We ran DFT-r2SCAN on Pt$_{2}$GaAl$_{2}$Ge (space group Pnma) and found that its net magnetic moment μ is 0.00 μ_B/atom.

When TiSBr (space group Pmmn) is calculated with r2SCAN+rVV10, the chroma C* is 5, the L* is 56, the a* is -2, the color coordinate b* is -5, the minimum plasma energy over polarizations is 0.24 eV and the ratio of the second-largest to the largest principal plasma energy is 0.43.

We ran Boltzmann equation in r2SCAN on MoGe$_{2}$ (space group P6$_{2}$22) (temperature: 300) (remark: without scattering by electrons) and found that its avg. lattice thermal conductivity (LTC) at room temperature with the r2SCAN meta-GGA is 6.8 W/(m·K), its r2SCAN BTE phonon thermal conductivity κ$_{ph}$ in the direction of poorest heat conduction at room temperature is 5.27 W/(m·K) and its lattice thermal conductivity anisotropy ratio κ$_{max}$/κ$_{min}$ at room temperature (BTE, r2SCAN) is 1.87.

When Li3TlF6 (space group Pna21) is calculated with DFT-HSE06, the theoretical VBM–CBM gap is 5.30 eV.

We ran optB86b-vdW on (NH$_{4}$)$_{3}$Pb$_{3}$BiTe$_{4}$F$_{4}$ (space group R3m) and found that its net magnetic moment μ is 0.00 μ_B/atom.

We ran DFT-HSE06 on AuScS2 (space group R-3m) and found that its theoretical minimum direct energy gap is 3.10 eV.

When RbKBaYSe3I (space group P21/m) is calculated with r2SCAN with the gap of HSE06, with independent particles, the 193 nm k value of the film is 1.17 and the 193 nm refractive index (RI) of the film is 2.21.

We ran r2SCAN+rVV10 on Pb7Sb2F20 (space group P21/m) and found that its net magnetic moment μ is 0.00 μ_B/atom.

When α-HoAlB$_{4}$ is calculated with DFT-r2SCAN (remark: 4f moments left out), the net magnetic moment μ is 0.00 μ_B/atom.

When GdB$_{3}$O$_{6}$ (space group C2/c) is calculated with r2SCAN, with HSE06's ε∞, the static dielectric constant ε$_{0}$ is 8.9.

When PbSc$_{2}$Se$_{4}$ (space group R$\bar{3}$m) is calculated with vdW-DF3-opt2, the density is 5.74 g/cm³ and the energy above the convex hull of competing phases is 87 meV/atom. In experiments on PbSc2Se4 (orthorhombic), the density is 5.9808 g/cm³ (calculated from lattice parameters, X-ray diffraction).

We ran r2SCAN0 on Rb$_{3}$Ba$_{2}$W$_{2}$O$_{8}$(AsO$_{4}$) (space group P2$_{1}$/m) and found that its theoretical VBM–CBM gap is 6.18 eV.

When ZnAl2SnN4 (space group I-4) is calculated with Boltzmann equation in the hybrid HSE06, the relative coherence contribution to the lattice thermal conductivity at room temperature (BTE, HSE06) is 0.15 %, the ratio of κ$_{L}$ along the most conductive direction to that along the least conductive at room temperature (Boltzmann transport, HSE06) is 1.02, the smallest eigenvalue of κ$_{lat}$ (HSE06, phonon BTE, T = 300 K) is 54.82 W/(m·K), the mean ratio of phonon linewidth to phonon frequency at room temperature from the Boltzmann equation with HSE06 force constants is 0.47 %, the mean phonon thermal conductivity at room temperature from Boltzmann transport with the HSE06 hybrid functional is 55.45 W/(m·K) and the orientation-averaged phonon thermal conductivity at room temperature for a crystallite size of 20 nm, calculated with the HSE06 hybrid functional is 5.9 W/(m·K).

When CsCuPTeSe$_{2}$ (space group P2$_{1}$/c) is calculated with DFT-r2SCAN, the density is 4.52 g/cm³ and the cohesive energy of the solid is 3.10 eV atom⁻¹.

When Sc$_{4}$AsSe$_{3}$ (space group P$\bar{3}$m1) (spin-orbit: if heavy) is calculated with DFT-r2SCAN, the r2SCAN electron-phonon resistivity at room temperature in the lowest-resistivity direction, including any SOC correction is 26.76 μΩ-cm, the resistivity anisotropy ρ$_{max}$/ρ$_{min}$ (r2SCAN, with any spin-orbit correction) is 2.64, the phonon-limited resistivity at 77 K from the Ziman formula (r2SCAN, including any spin-orbit correction) is 4.42 μΩ-cm, the temperature coefficient of the phonon-limited resistivity at room temperature (r2SCAN, with any spin-orbit correction) is 0.372 % per K, the τ$_{Drude}$ (300 K, r2SCAN, SOC-corrected where applicable) is 14.7 fs and the Drude plasma energy at the r2SCAN level, with any correction for the spin-orbit interaction is 3.14 eV.

We ran Boltzmann equation in r2SCAN, with Th's mass set to 115 on In2ThO4 (space group P4/mmm) (temperature: 300, mass of: Th, mass: 115.0) and found that its average lattice thermal conductivity at room temperature (BTE, r2SCAN) with the atomic mass of one element changed is 11.99 W/(m·K), its phonon thermal conductivity κ$_{ph}$ in the highest-κ direction at room temperature, from the Boltzmann equation with r2SCAN and a modified mass for one element is 13.32 W/(m·K), its lowest directional κ$_{L}$ at room temperature (r2SCAN, phonon BTE, mass of one element altered) is 9.32 W/(m·K), its ratio of κ$_{ph}$ along the most conductive direction to that along the least conductive at room temperature with one element assigned a different mass (Boltzmann transport, r²SCAN meta-GGA) is 1.43, its mean phonon thermal conductivity of the isotopically pure crystal at room temperature from the Boltzmann transport equation in r2SCAN, with the mass of one element altered is 11.99 W/(m·K) and its average phonon linewidth-to-frequency ratio at room temperature from the r2SCAN Boltzmann transport equation with the mass of one element modified is 2.97 %.

When V6Si4O17 (space group P1) is calculated with r2SCAN+U, the net magnetic moment μ is 0.00 μ_B/atom.

When Na1 P1 S2 Sc2 (space group P-3m1) is calculated with r2SCAN+rVV10, without spin-orbit coupling, averaged at 300 K, over all directions, the avg. m$_{h}$* is 0.44 mₑ.

When LiPrZn$_{2}$Al$_{2}$ (space group Cmmm) is calculated with DFT-r2SCAN, the r2SCAN electron-phonon resistivity at room temperature in the lowest-resistivity direction is 24.88 μΩ-cm, the r2SCAN electrical resistivity anisotropy ratio (max/min) is 1.23, the electrical resistivity due to phonon scattering at 77 K, calculated with Ziman's formula and the r2SCAN functional is 5.06 μΩ-cm, the temperature coefficient of the phonon-limited resistivity at room temperature in r2SCAN is 0.358 % per K, the Drude relaxation time at room temperature is 9.9 fs and the unscreened plasma frequency ω$_{p}$ from the r²SCAN functional is 4.23 eV.

We ran DFT-PBEsol on Cu$_{7}$Ge$_{2}$ (space group P$\bar{6}$2m) and found that its density is 8.81 g/cm³, its energy above the convex hull of competing phases is 69 meV/atom and its density of states at the Fermi level is 0.26 per eV per atom.

We ran r2SCANh, of the electrons alone, at long wavelengths on Zn10Si9P16Te4 (space group I-4) and found that its n is 3.035 and its birefringence δ is 0.000.

When Bi2Ti2O7 (space group I-42d) is calculated with DD-r2SCANH with spin-orbit coupling, the offset of the lowest direct gap above the band gap computed with DD-r²SCANH is 0.05 eV.

When ordered Bi$_{2}$Zr$_{0.75}$Ti$_{1.25}$O$_{7}$ (space group P1) is calculated with DFT-HSE06, the mean atomic volume is 13.7 Å³/atom.

We ran DFT-r2SCAN on triclinic ZnMoO$_{4}$(01$\bar{1}$) surface and found that its ionization energy is 7.51 eV.

We ran r2SCAN, of the electrons alone, at long wavelengths on La2CuSbS5 (space group Pnma) and found that its birefringence δ is 0.261 and its n is 3.269.

We ran DFT-r2SCAN on rocksalt SiC and found that its ΔE$_{f}$ is 0.54 eV atom⁻¹. In the lab, SiC (cubic, beta, F-43m) shows a formation enthalpy of -65.3 kJ/mol (298.15 K).

When Ti$_{6}$SiC$_{4}$ (space group Cmcm) is calculated with r2SCAN, from the optical spectrum, the ω$_{p}$,intra is 2.98 eV.

When r-BS (space group R-3m) is calculated with r2SCAN+rVV10, the net magnetic moment μ is 0.00 μ_B/atom.

We ran DFT-HSE06 on AlNb$_{3}$O$_{6}$ (space group P6$_{3}$22) and found that its theoretical VBM–CBM gap is 2.07 eV.

We ran DFT-r2SCAN on kyawthuite (BiSbO$_{4}$) and found that its density is 8.31 g/cm³, its energy above the convex hull of competing phases is -73 meV/atom and its cohesive energy of the solid is 4.21 eV atom⁻¹.

When Cs$_{9}$Pt$_{3}$In$_{5}$ (space group P$\bar{6}$m2) (wavelength: 633, thickness: 10) is calculated with r2SCAN, for the best-conducting or the mean polarisation (remark: above a zero of ε1 at 1.07 eV that is too damped to count), the lowest plasmon energy for the electric field along the most conductive direction or averaged over directions is 2.89 eV.

When AgZn$_{2}$GaSe$_{4}$ (space group I$\bar{4}$2m) is calculated with DFT-r2SCAN, the theoretical VBM–CBM gap is 1.25 eV.